First-principles data

formula  system  functional  remark  result
a-InGaZnO (In:Ga:Zn = 1:1:2)  O atom (bonded to 1 In, 1 Ga and 1 Zn; to 2 In, 1 Ga and 1 Zn without the defect; 2.43 Å from the defect) at an O vacancy holding one H (charge -1; as H on metal; the missing O was bonded to 1 In, 1 Ga and 2 Zn; nearest metals In at 1.7 Å, In at 2.1 Å, Zn at 2.2 Å, Ga at 2.7 Å and Zn at 3.2 Å)  LAK on r2SCAN geometries  such values missed their lab check; a learned potential made the glass; metals trap two of the electrons, and in HSE06 such forms are almost never as stable as charge +1; includes a lasting rearrangement of the glass  quadrupole coupling C_Q of ¹⁷O 4.30 MHz
InGaZnO₄ in a low-density amorphous state at 4.75 g/cm³  O atom (bonded to 2 In and 2 Zn at 1.98 to 2.16 Å), quenched, defect-free, sample ID 6  LAK on r2SCAN geometries  such values missed their lab check; a learned potential made the glass  quadrupole coupling C_Q of ¹⁷O 1.95 MHz
a-InGaZnO (In:Ga:Zn = 2:2:1)  O atom (neighbours In at 2.15 Å (which has 6 O), In at 2.21 Å (5 O), In at 2.34 Å (5 O), In at 2.40 Å (5 O); 2.6 Å from the defect) at interstitial H (charge -1; as H on metal; nearest metals In at 1.9 Å, In at 2.0 Å, In at 2.2 Å, Zn at 2.9 Å and Ga at 3.2 Å)  LAK on r2SCAN geometries  such values missed their lab check; a learned potential made the glass; usually not the lowest form at this charge  quadrupole coupling C_Q of ¹⁷O 2.48 MHz; field-gradient asymmetry η 0.42
a-InGaZnO (In:Ga:Zn = 2:1:2)  O atom (bonded to 1 Ga and 3 Zn; 2.94 Å from the defect) at interstitial H (charge -1; as H on metal; nearest metals Zn at 1.5 Å, Zn at 1.9 Å, Zn at 2.3 Å, In at 2.7 Å and Zn at 3.3 Å)  HSE06 on r2SCAN geometries  such values missed their lab check; a learned potential made the glass; usually not the lowest form at this charge; includes a lasting rearrangement of the glass  quadrupole coupling C_Q of ¹⁷O -2.81 MHz
amorphous Ga-Zn oxide (Ga:Zn = 1:5)  O atom (bonded to 2 Ga and 2 Zn at 1.84 to 2.13 Å), defect-free, quenched sample 1  HSE06 on r2SCAN geometries  such values missed their lab check; a learned potential made the glass  quadrupole coupling C_Q of ¹⁷O 0.76 MHz
a-InGaZnO (In:Ga:Zn = 5:1:6)  O atom (bonded to 3 In at 2.03 to 2.09 Å), quenched, defect-free, sample ID 4  r2SCAN with semicore states  such values missed their lab check; a learned potential made the glass  quadrupole coupling C_Q of ¹⁷O 3.46 MHz
amorphous In-Zn oxide (In:Zn = 1:1)  O atom (bonded to 2 In and 2 Zn; 3.60 Å from the defect) at interstitial H (charge +1; as a hydroxyl; nearest metals In at 2.5 Å, In at 2.7 Å, In at 2.7 Å, Zn at 2.8 Å and Zn at 2.9 Å)  LAK on r2SCAN geometries  such values missed their lab check; a learned potential made the glass; includes a lasting rearrangement of the glass  quadrupole coupling C_Q of ¹⁷O 2.81 MHz
amorphous In-Ga-Zn oxide (In:Ga:Zn = 2:1:1)  O atom (bonded to 2 In and 1 Ga; 2.79 Å from the defect) at interstitial H (charge -1; as H on metal; nearest metals Ga at 1.8 Å, In at 2.0 Å, Zn at 2.5 Å, In at 3.1 Å and Ga at 3.2 Å)  LAK on r2SCAN geometries  such values missed their lab check; a learned potential made the glass; usually not the lowest form at this charge  quadrupole coupling C_Q of ¹⁷O 4.80 MHz
a-InGaZnO (In:Ga:Zn = 4:2:3)  O atom (bonded to 2 In and 2 Zn; 3.15 Å from the defect) at interstitial H (charge -1; as H on metal; nearest metals Zn at 1.6 Å, In at 1.9 Å, In at 2.4 Å, In at 3.1 Å and In at 3.2 Å)  LAK on r2SCAN geometries  such values missed their lab check; a learned potential made the glass; usually not the lowest form at this charge; includes a lasting rearrangement of the glass  quadrupole coupling C_Q of ¹⁷O 2.27 MHz
amorphous In-Ga-Zn oxide (In:Ga:Zn = 1:3:6)  O atom (bonded to 1 Ga and 2 Zn at 1.80 to 1.99 Å), defect-free, quenched sample 2  LAK on r2SCAN geometries  such values missed their lab check; a learned potential made the glass  quadrupole coupling C_Q of ¹⁷O 5.17 MHz
a-InGaZnO (In:Ga:Zn = 4:1:1)  O atom (bonded to 2 In and 1 Ga; 2.55 Å from the defect) at an O vacancy holding two H (charge 0; as two H on metals; the missing O was bonded to 3 In and 1 Ga; nearest metals In at 2.2 Å, In at 2.2 Å, In at 2.2 Å, Ga at 2.3 Å and In at 3.1 Å)  LAK on r2SCAN geometries  such values missed their lab check; a learned potential made the glass  quadrupole coupling C_Q of ¹⁷O 5.15 MHz
a-InGaZnO (In:Ga:Zn = 2:1:3)  O atom (bonded to 3 In and 1 Zn; 2.84 Å from the defect) at an O vacancy holding two H (charge +2; as one H on metal and a hydroxyl; the missing O was bonded to 1 In and 2 Zn; nearest metals Zn at 1.9 Å, In at 2.2 Å, Zn at 2.4 Å, In at 3.1 Å and Zn at 3.6 Å)  LAK on r2SCAN geometries  such values missed their lab check; a learned potential made the glass  quadrupole coupling C_Q of ¹⁷O 1.92 MHz
a-InGaZnO (In:Ga:Zn = 10:1:1)  O atom (bonded to 4 In; 2.73 Å from the defect) at an O vacancy holding one H (charge +1; as H on metal; the missing O was bonded to 3 In; nearest metals In at 1.9 Å, In at 2.2 Å, In at 2.8 Å, In at 3.3 Å and In at 3.6 Å)  r²SCAN  such values missed their lab check; a learned potential made the glass  quadrupole coupling C_Q of ¹⁷O 2.27 MHz; field-gradient asymmetry η 0.53
a-InGaZnO (In:Ga:Zn = 1:1:4)  O atom (bonded to 1 In and 2 Zn at 1.86 to 2.08 Å), quenched, defect-free, sample ID 4  HSE06 on r2SCAN geometries  such values missed their lab check; a learned potential made the glass  quadrupole coupling C_Q of ¹⁷O 5.03 MHz
amorphous In-Zn mixed oxide with a molar In-to-Zn ratio of 2:1  O atom (neighbours Zn at 2.05 Å (which has 4 O), In at 2.05 Å (5 O), Zn at 2.07 Å (4 O), In at 2.28 Å (5 O); 2.5 Å from the defect) at an O vacancy (charge +2; the missing O was bonded to 1 In and 3 Zn; nearest metals Zn at 2.0 Å, Zn at 2.0 Å, Zn at 2.3 Å, In at 2.7 Å and In at 3.3 Å)  r²SCAN  such values missed their lab check; a learned potential made the glass; the sign means little, as η is near 1  quadrupole coupling C_Q of ¹⁷O 2.34 MHz; field-gradient asymmetry η 0.97
a-InGaZnO (In:Ga:Zn = 3:1:2)  O atom (bonded to 1 In, 1 Ga and 1 Zn at 1.82 to 2.08 Å), quenched, defect-free, sample ID 3  r2SCAN with semicore states  such values missed their lab check; a learned potential made the glass  quadrupole coupling C_Q of ¹⁷O 4.87 MHz